When an O atom (bonded to 2 Ga and 1 Zn; 2.62 Å from the defect) at interstitial H (charge -1; as a hydroxyl; nearest metals Ga at 2.6 Å, Ga at 2.6 Å, Ga at 2.8 Å, Ga at 3.4 Å and Zn at 3.4 Å) in amorphous In-Ga-Zn oxide (In:Ga:Zn = 2:3:1) is calculated with HSE06 on r²SCAN geometries (remark: such values missed their lab check; a learned potential made the glass; it may ionize in a larger cell; metals trap two of the electrons, and in HSE06 such forms are almost never as stable as charge +1), the oxygen-17 quadrupolar coupling C_Q is 4.59 MHz.